RPBE//rev-vdW-DF2 gives the reaction AlH(CH3)2Cl* + NiCl* → AlH(CH3)Cl* + Ni(CH3)Cl* on Al/Ni-terminated NiAl(110) (remark: this method puts whole depositions too far uphill) a reaction energy relative to isolated adsorbed species, without coadsorbate interactions of -0.68 eV. r²SCAN+rVV10//rev-vdW-DF2 predicts that CH2OH(ads) → HCHO(ads) + H(ads) on Si-terminated RhSi(011) (MnP type, axes b < a < c) (remark: not checked against measurements) has a reaction energy relative to isolated adsorbed species, without coadsorbate interactions of -0.54 eV. RPBE//r²SCAN+rVV10 gives the reaction O-Hf(NEt2)3* → O-Hf(NHEt)(NEt2)2* + CH2=CH2 (alkene elimination; following O-H* + Hf(NEt2)4 → O-Hf(NEt2)3* + HNEt2; the grafted Hf is bonded to one O and one OH of the surface) on SiO2(101) surface (α-cristobalite) bearing 4.9 OH/nm² as single silanols (1.63 nm² cell) (remark: not checked against measurements) an energy of reaction to the separated products of 0.28 eV, a best-site reaction energy, products separated of 0.04 eV, a ΔE_r to the adsorbed product state, prior to desorption of 0.66 eV and an energy of desorption of the gaseous product of -0.38 eV. rev-vdW-DF2 gives the dissociation step SiO(a) → O(a) + Si(a) on TiAl(110) (γ phase, Al termination) (remark: not checked against measurements) a reaction energy relative to isolated adsorbed species, without coadsorbate interactions of -0.57 eV. rev-vdW-DF2 predicts that H atom transfer from adsorbed CH3C(CH2)NH2 to the Si-terminated NiSi2(111) surface, leaving CH3C(CH2)NH* (remark: not checked against measurements) has a reaction energy relative to isolated adsorbed species, without coadsorbate interactions of -0.32 eV. ωB97M-V//r²SCAN+rVV10 with a CCSD(T) cluster correction predicts that the reaction SiHCl(g) → SiHCl* (addition to dangling bonds; one Si atom bonds to the bare site) at a bare C atom on otherwise hydrogen-covered 4H-SiC(000-1) (a neighbouring C bears H, 0.98 nm² cell) (remark: not checked against measurements) has a reaction energy relative to the separated reactants of -3.09 eV. PBE0-D3(BJ) on r²SCAN+rVV10 geometries predicts that the reaction Si-N + NH3 → Si-NH2 + H-N of one molecule with one Si-N bond in amorphous-phase Si4O5N2 (at one 1.71 Å bond picked as typical, with the attacked Si bonded to 4 N, and the leaving N to 3 Si at angles of 113° and 129° to the bond) (remark: the same calculation in r2SCAN+rVV10 missed its lab check on reaction energies; a learned potential made the glass; other bonds change too; the attacked bond doesn't fully break) has an energy change on reaction, starting from the free gas and the gas-free glass (negative when favoured) of 1.94 eV. HSE06-D3(BJ)//r²SCAN+rVV10 gives the reaction AsH3(g) → AsH2* + H* (dissociative adsorption; AsH2 goes to the Ga atom and H to the Si atom) at the two atoms of one dimer (bare Si and bare Ga) on clean Si(001)-(2×1) (2.36 nm² cell) (remark: not checked against measurements) a reaction energy relative to the separated reactants of -1.81 eV. ωB97M-V//r²SCAN+rVV10 predicts that the reaction [C4H9S]* + Ru(EtCp)2 → EtCp* + [C4H9S]Ru(EtCp) (Ru(EtCp)2 = bis(ethylcyclopentadienyl)ruthenium) at a full inhibitor layer of butanethiol (bound by BuSH + OH* → C4H9S* + H2O; 3.3 per nm²), less one molecule per cell, on amorphous HfO2 film surface with an areal OH density of 6.7/nm² (1.19 nm² cell) (remark: not checked against measurements; one patch of a glass that a learned potential made; the separated products may be too high) has a reaction energy from the separated reactants to the separated products of 3.25 eV. rev-vdW-DF2 predicts that Pt(PF3)4* → Pt(PF3)3* + PF3* on Si-terminated PtSi(011) (lattice parameters b < a < c) (remark: this method puts whole depositions too far uphill) has a reaction energy relative to isolated adsorbed species, without coadsorbate interactions of -0.80 eV. r²SCAN+rVV10 predicts that the reaction O-H* + O-BCl2* → (O)2BCl* + HCl (later ligand exchange; following O-H* + BCl3 → O-BCl2* + HCl; the grafted B is bonded to one O and one OH of the surface) on amorphous InGaZnO4 with 6.9 OH per nm² (1.16 nm² cell) (remark: not checked against measurements; one patch of a glass that a learned potential made; the initial surface has a lower form) has an energy of reaction to the separated products of 0.58 eV and a ΔE_r to the adsorbed product state, prior to desorption of 0.04 eV. optB88-vdW//rev-vdW-DF2 gives Ru(CH3NC(CH2)NCH3)* → Ru* + CH3NC(CH2)NCH3* on Ru(10-11) (remark: this method puts whole depositions too far uphill) a reaction energy relative to isolated adsorbed species, without coadsorbate interactions of -0.11 eV. RPBE//rev-vdW-DF2 predicts that the elementary step COH* + * → CO* + H* on C54-TiSi2(111) with Si termination (remark: not checked against measurements) has a reaction energy relative to isolated adsorbed species, without coadsorbate interactions of -1.22 eV. rev-vdW-DF2 gives the reaction SiH3SiHSiH3* → SiH3SiH* + SiH3* on Ni/Si-terminated NiSi(111) (remark: not checked against measurements) a reaction energy relative to isolated adsorbed species, without coadsorbate interactions of -0.57 eV. rev-vdW-DF2 predicts that the reaction Ta(N(CH3)2)2(NH)* + H* → Ta(N(CH3)2)(NH)* + HN(CH3)2* on N-terminated ε-TaN(10-11) (remark: this method puts whole depositions too far uphill) has a reaction energy relative to isolated adsorbed species, without coadsorbate interactions of 1.22 eV. r²SCAN+rVV10//rev-vdW-DF2 predicts that Ta(CH3O)5* dissociation to Ta(CH3O)4* + CH3O* on Al3Ta(110)-Al (remark: this method puts whole depositions too far uphill) has a reaction energy relative to isolated adsorbed species, without coadsorbate interactions of -0.06 eV. r²SCAN+rVV10//rev-vdW-DF2 gives SiI2CH3(ads) → SiICH3(ads) + I(ads) on hexagonal MoSi2(10-11) (Si termination) (remark: not checked against measurements; the surface itself rearranges) a reaction energy relative to isolated adsorbed species, without coadsorbate interactions of -0.91 eV. rev-vdW-DF2//r²SCAN+rVV10 predicts that the reaction Ru(chd)(CO)3 → RuC8H7O2* + H* + CO* (in which further bonds part too; Ru(chd)(CO)3 = tricarbonyl(1,3-cyclohexadiene)ruthenium) on clean (111) surface of copper (0.88 nm² cell) (remark: not checked against measurements; other bonds change too) has a reaction energy to the adsorbed products, relative to the separated reactants of -0.69 eV. rev-vdW-DF2 gives Br atom transfer from adsorbed TaBr4 to the Si-terminated TaSi2(10-12) surface, leaving TaBr3* (remark: this method puts whole depositions too far uphill; the surface itself rearranges) a reaction energy relative to isolated adsorbed species, without coadsorbate interactions of -0.55 eV. rev-vdW-DF2 on r²SCAN+rVV10 geometries predicts that the reaction Si-O + H2O → Si-OH + H-O of one molecule with one Si-O bond in a-SiOₓ (x = 1.5, Si44O66 model) (at one 1.63 Å bond picked for a low product, with the attacked Si bonded to 4 O, and the leaving O to 2 Si at an angle of 153° to the bond) (remark: the same calculation in r2SCAN+rVV10 missed its lab check on reaction energies; the glass is a bond-switching model) has an energy change on reaction, starting from the free gas and the gas-free glass (negative when favoured) of -0.33 eV. optB88-vdW//r²SCAN+rVV10 predicts that the reaction MoO2Cl2 → MoO2Cl* + Cl* at a full inhibitor layer of trimethylamine (bound by NMe3 → C3H8N* + ½ H2; 3.3 per nm²) on clean (110) surface of molybdenum (1.54 nm² cell) (remark: not checked against measurements) has a reaction energy to the adsorbed products, relative to the separated reactants of -3.82 eV. rev-vdW-DF2 predicts that SiH2CH3(ads) → CH3(ads) + SiH2(ads) on Si-terminated t-WSi2(112) (remark: not checked against measurements) has a reaction energy relative to isolated adsorbed species, without coadsorbate interactions of -0.44 eV. rev-vdW-DF2 predicts that the CHCHCCHCHC* fragmentation step giving CHCCHCHC* + CH* on an Co(0001) slab (remark: not checked against measurements) has a reaction energy relative to isolated adsorbed species, without coadsorbate interactions of -0.14 eV. r²SCAN+rVV10 predicts that the reaction H2 → H* + H* (opening one of the surface's Si-Si bonds) on 2×1-reconstructed Si(100) with both atoms of each dimer terminated by one H apiece (1.18 nm² cell) (remark: not checked against measurements) has a reaction energy to the adsorbed products, relative to the separated reactants of -0.21 eV.